the reactant-side complex along the gas-phase abstraction path from SnCl<sub>2</sub> + GeH<sub>3</sub> to SnCl + GeH<sub>3</sub>Cl (doublet) was studied in ωB97X-D3(BJ), where its Sn-Cl distance (bond that the reaction breaks) equals 2.34 Å, its Sn-Cl Mayer bond order (bond that the reaction breaks) equals 0.98, its Ge-Cl distance (bond that the reaction forms) equals 3.94 Å and its Ge-Cl Mayer bond order (bond that the reaction forms) equals 0.03.